Computed values

formula; system; functional; remark; result
wet-etch step in which OH⁻(aq) cleaves the Si-Si bond of SiH₃-SiH₃ (cluster model of Si); 4 further explicit waters, etchant at 1 mol/L, associative path; r²SCAN-D4/SMD//B3LYP-D4; this method missed its lab check; "Gibbs energy barrier at 25 °C (largest rise from the reactants or any minimum reached first) 50.4 kJ/mol; log10 of the Eyring rate per bond in s⁻¹ (25 °C, 1 mol/L of etchant) 4.0"
Al,Gd-codoped polar orthorhombic (Pca2_1) HfO₂ with Al on 6.25% and Gd on 6.25% of the cation sites and compensating vacancies on 3.12% of the O sites; stress-free, one quasi-random Hf28Al2Gd2O62 cell; r²SCAN+rVV10; "not checked against measurements; the polar phase is strongly distorted; uncertain, as one strain is very soft"; "Hill bulk modulus 182 GPa; Hill shear modulus 60 GPa"